Computed values

[r2SCAN] orthorhombic Ca2CuRu [Amm2]: density = 4.40 g/cm³, energy above competing phases = 185 meV/atom, cohesive energy = 3.47 eV/atom, states at Fermi level = 0.45 per eV per atom
[r2SCAN+rVV10] tetragonal Cs5InTe4 [I-4]: density = 4.00 g/cm³, energy above competing phases = 48 meV/atom, cohesive energy = 2.77 eV/atom
[PBE] K3MnO4 [Pmn21]: density = 2.38 g/cm³, energy above competing phases = -13 meV/atom, cohesive energy = 4.08 eV/atom [measured: K3MnO4 (phase not stated): density = 2.78 g/cm³]
[r2SCAN+U] monoclinic Ca4NiO5 [C2/m]: density = 3.89 g/cm³, energy above competing phases = 58 meV/atom
[r2SCAN+rVV10] rock-salt TlBr [Fm-3m]: density = 6.56 g/cm³, energy above competing phases = 33 meV/atom, cohesive energy = 2.84 eV/atom [measured: TlBr (Pm-3m): cohesive energy = 2.4 eV per atom; TlBr (cubic, Pm-3m): density = 7.5 g/cm³]
[r2SCAN] LiMnVS3 [R3c]: density = 3.65 g/cm³, energy above competing phases = 57 meV/atom, cohesive energy = 4.29 eV/atom, states at Fermi level = 0.13 per eV per atom
[r2SCAN] monoclinic K4O14V5 [C2]: density = 2.83 g/cm³, energy above competing phases = 30 meV/atom, cohesive energy = 5.43 eV/atom
[r2SCAN+rVV10] monoclinic CrF2O [C2/c]: density = 4.02 g/cm³, energy above competing phases = 98 meV/atom, cohesive energy = 4.65 eV/atom, states at Fermi level = 0.07 per eV per atom
[PBE] hexagonal B2LiNi3 [P6_222]: density = 5.82 g/cm³, energy above competing phases = -93 meV/atom, cohesive energy = 5.08 eV/atom, states at Fermi level = 0.28 per eV per atom
[r2SCAN+D4] monoclinic Cl6I3Sb [C2]: density = 3.33 g/cm³, energy above competing phases = 13 meV/atom
[r2SCAN+rVV10] triclinic As3IS6 [P-1]: density = 3.17 g/cm³, energy above competing phases = 100 meV/atom, cohesive energy = 2.95 eV/atom
[r2SCAN] monoclinic CsGaSe2 [C2/c]: density = 4.28 g/cm³, energy above competing phases = 13 meV/atom, cohesive energy = 3.31 eV/atom
[r2SCAN] cubic Al3FeNi4 [Im-3m]: density = 6.62 g/cm³, energy above competing phases = 27 meV/atom, cohesive energy = 4.77 eV/atom, states at Fermi level = 0.45 per eV per atom
[PBE] Li2TaNbO6 [R3]: density = 5.53 g/cm³, energy above competing phases = 29 meV/atom, cohesive energy = 6.32 eV/atom
[r2SCAN+rVV10] monoclinic Br2C12F8N2 [C2/c]: density = 2.48 g/cm³, energy above competing phases = 378 meV/atom, cohesive energy = 5.15 eV/atom
[r2SCAN+U] LiFeMo2O8 [C2/m]: density = 4.05 g/cm³
[r2SCAN] cubic LiNaSiZn [F-43m]: density = 3.24 g/cm³, cohesive energy = 2.30 eV/atom
[r2SCAN] monoclinic BBaCuSe3 [P2_1/c]: density = 4.83 g/cm³, energy above competing phases = 81 meV/atom, cohesive energy = 4.17 eV/atom
[r2SCAN] rhombohedral Bi2CdMg4Pb [R3m]: density = 6.24 g/cm³, cohesive energy = 2.10 eV/atom, states at Fermi level = 0.122 per eV per atom
[r2SCAN+rVV10] tetragonal Ca3MgSe4 [P4/mmm]: density = 3.90 g/cm³, energy above competing phases = 34 meV/atom, cohesive energy = 4.49 eV/atom
[r2SCAN] orthorhombic CaGeNa2 [Pmmn]: density = 2.49 g/cm³, energy above competing phases = 69 meV/atom, cohesive energy = 2.34 eV/atom
[r2SCAN] orthorhombic AuCuMn [Pnma]: density = 11.85 g/cm³, energy above competing phases = 47 meV/atom, cohesive energy = 3.70 eV/atom, states at Fermi level = 0.32 per eV per atom
[PBE] LaRh4B4 [P42/n]: density = 8.47 g/cm³, energy above competing phases = 18 meV/atom, cohesive energy = 6.39 eV/atom, states at Fermi level = 0.31 per eV per atom
[r2SCAN] monoclinic BKO8S2 [C2]: density = 2.57 g/cm³, energy above competing phases = 53 meV/atom, cohesive energy = 4.69 eV/atom
[r2SCAN] K3V(O2)4 [I-42m]: density = 2.89 g/cm³, energy above competing phases = 159 meV/atom, cohesive energy = 3.93 eV/atom
[PBE] tetragonal CrO3V2 [P4/mmm], non-spin-polarized: density = 5.70 g/cm³, cohesive energy = 5.82 eV/atom, states at Fermi level = 0.80 per eV per atom
[r2SCAN] Tl2HgF6 [P4mm]: density = 6.84 g/cm³, cohesive energy = 2.94 eV/atom
[r2SCAN] L21 AgAuZn2: density = 11.66 g/cm³, energy above competing phases = -11 meV/atom, cohesive energy = 2.47 eV/atom, states at Fermi level = 0.23 per eV per atom
[r2SCAN+rVV10] Lu2SnTe4 [C2/m]: density = 7.09 g/cm³, energy above competing phases = 44 meV/atom, cohesive energy = 4.38 eV/atom
[PBEsol] hexagonal LaPRh [P6_3/mmc]: density = 7.56 g/cm³, states at Fermi level = 0.90 per eV per atom
[r2SCAN] rhombohedral Au7Na10Pt3 [R-3m]: density = 8.99 g/cm³, energy above competing phases = 42 meV/atom, cohesive energy = 2.90 eV/atom, states at Fermi level = 0.31 per eV per atom
[r2SCAN] tetragonal Cu4Sn2Sr [I4/mcm]: density = 7.43 g/cm³, energy above competing phases = 34 meV/atom, cohesive energy = 3.65 eV/atom, states at Fermi level = 0.29 per eV per atom